compound & symmetry & case & functional & remark & ΔE_B(O 1s) relative to the perfect crystal [eV] \\
\hline
alpha-alumina & #167 & Mg(Al)–F(O) complex, charge 0, atom: O with 3 Al at 1.81 to 1.94 Å and 1 Mg at 1.93 Å, 1.9 Å from the defect & HSE06 ΔSCF on r²SCAN geometries & such values missed their lab check & -0.50 \\